With rev-vdW-DF2, we obtain for RbLiGa2S4 [I-4] a calculated Eg (direct) of 2.326 eV. Calculations on ZnIn2Te2Se2 [C2] with HSE06 yield a calculated Eg (direct) of 1.494 eV. With LAK, we obtain for lead disulfide [Fd-3m] (using the SnS2 cell parameters) a calculated Eg (direct) of 0.426 eV. Calculations on MgAcSiBr [R-3m] with HSE06+D3(BJ) yield a calculated Eg (direct) of 1.469 eV and a directionally averaged hole effective mass (harmonic mean) of 0.652 m_0. With B1WC, we obtain for gallium antimonate [P21/c] a calculated Eg (direct) of 2.771 eV. With PBEsol0, we obtain for ZnGa2SnN4 [I-42m] a calculated Eg (direct) of 2.518 eV. Calculations on CsTlIn2Br4 [P2/m] (using the CsTlIn2I4 cell parameters) with HSE06 yield a calculated Eg (direct) of 3.387 eV. Calculations on KP3 [I4/mcm] (on the lattice of RbP3) with PBEsol yield a calculated Eg (direct) of 1.007 eV.